Within r2SCAN+rVV10 and r2SCAN, BaHgS2 (Pmc21) is found to have a second-order elastic constant C11 of 72.7 GPa, a second-order elastic constant C12 of 30.0 GPa, a second-order elastic constant C13 of 26.3 GPa, a second-order elastic constant C22 of 64.1 GPa, a second-order elastic constant C23 of 33.1 GPa and a second-order elastic constant C33 of 66.9 GPa.
Within DFT-r2SCAN, Pr2 S5 Sn1 (Pbam) (at T = 600 K) is found to have a median speed of the phonons responsible for heat conduction along the easiest heat-flow direction of 1.9 km s⁻¹ and a median lifetime of phonons carrying heat along the best-conducting direction of 1.6 ps.
Be1 Se2 Zn1 (P3m1) was studied in DFT-r2SCAN, where its high-frequency edge of the phonon DOS equals 545 cm⁻¹, its highest LO phonon frequency at Γ equals 545 cm⁻¹, its average phonon wavenumber equals 227 cm⁻¹, its ΘD from the first moment of the phonon DOS equals 436 K, its maximum phonon gap equals 106 cm⁻¹ and its ZPE equals 42.3 meV/atom.
Within DFT-r2SCAN, SrRu2Ge2 (I4/mmm) is found to have a temperature coefficient of resistivity at 300 K of 0.36 % per K, a volume resistivity at 77 K of 4.4 μΩ cm, a lowest 8 nm nanowire resistivity among the three axes at 300 K of 48 μΩ cm, a current-weighted MFP at 300 K of 11 nm, a transport relaxation time τtr (Drude model, 300 K) of 22 fs and a κe (Wiedemann–Franz, 300 K) of 26 W m⁻¹ K⁻¹.
Within r2SCAN + SOC, holes in Cd1 O3 Zn2 (Cc) (remark: The undoped crystal's own electrons and holes change the coefficient by 10 μV/K or more up to 10¹⁸ per cm³ at 600 K and up to 10¹⁹ at 900 K, and the second set's often at heavier doping and lower temperature too. Those values, of which some even have their sign reversed, hang on the gap, and on giving electrons and holes the same relaxation time. r2SCAN usually makes a gap too narrow. HSE06 gives these bands a gap of 1.72 eV) is found to have a maximum PF/τ at 300 K of 19 ×10¹⁰ W/(m K² s), a maximum PF/τ at 600 K of 49 ×10¹⁰ W/(m K² s) and a maximum PF/τ at 900 K of 71 ×10¹⁰ W/(m K² s).
FeSO4 (Pnma) (at 600 K) was studied in r2SCAN+U, where its frequency ω at which the normalized cumulative κL reaches 50% equals 69 cm⁻¹ and its frequency ω at which the normalized cumulative κL reaches 90% equals 240 cm⁻¹.
Gd3 Nb1 O7 (P-1) (at T = 300 K) was studied in DFT-r2SCAN, where its median mean free path of heat carriers equals 24 nm, its κ-weighted median phonon speed equals 2.8 km s⁻¹ and its thermal-conductivity-weighted median phonon lifetime equals 7.4 ps.
Within r2SCAN+rVV10, Br3 Zr1 (P63/mcm) (remark: has imaginary modes; may be too low, without LO-TO splitting) is found to have a high-frequency edge of the phonon DOS of 263 cm⁻¹.
Within r2SCAN + SOC, CB electrons in Ir2 S4 Zn1 (Fd-3m) (remark: The undoped crystal's own electrons and holes change the coefficient by 10 μV/K or more up to 10¹⁸ per cm³ at 900 K, and the second set's often at heavier doping and lower temperature too. Those values hang on the gap, and on giving electrons and holes the same relaxation time. r2SCAN usually makes a gap too narrow. HSE06 gives these bands a gap of 2.13 eV) is found to have a S at carrier concentration 1e+18 cm⁻³ and T = 600 K of -693 uV/K, a S at carrier concentration 1e+19 cm⁻³ and T = 600 K of -495 uV/K, a S at carrier concentration 1e+20 cm⁻³ and T = 600 K of -302 uV/K and a S at carrier concentration 1e+21 cm⁻³ and T = 600 K of -137 uV/K.
Ge1 Si1 Ti2 (Amm2) was studied in DFT-r2SCAN, where its plasma energy ħω_p equals 2.6 eV, its vF,rms equals 0.37 ×10⁶ m/s, its D(EF) including both spins equals 0.28 per eV per atom, its Eliashberg coupling constant λ equals 0.15, its transport EPC parameter equals 0.16 and its λtr-weighted median phonon energy equals 27 meV.
Within DFT-r2SCAN, Ca1 Cu2 O4 (I41/a) is found to have a Ca-projected ⟨ωph⟩ of 218 cm⁻¹, a Cu-projected ⟨ωph⟩ of 282 cm⁻¹ and an O-projected ⟨ωph⟩ of 460 cm⁻¹.
Ga2 Mn1 Rh3 (P-3m1) was studied in DFT-PBEsol, where its current-weighted MFP at 300 K equals 23 nm and its conductivity spin polarization (σ_maj − σ_min)/(σ_maj + σ_min) equals 6 %.